First-principles data

We ran PBE+D3(BJ) on In2GaAlP4 (P1) (Cm atomic arrangement with 54% mixed pairs) and found that its energy measured from that of the Cm ordering with an unlike-pair fraction of 46% is -12.43 meV atom⁻¹. When InGaAl2Sb4 (P1) (Cm atomic arrangement with 54% mixed pairs) is calculated with DFT-PBE, the energy measured from that of the Cm ordering with an unlike-pair fraction of 46% is 0.709 meV atom⁻¹. When Sn4S3Se5 (Cm) (Cm atomic arrangement with 33% mixed pairs) is calculated with PBE+D3(BJ), the energy measured from that of the Cm ordering with an unlike-pair fraction of 46% is 1.911 meV atom⁻¹.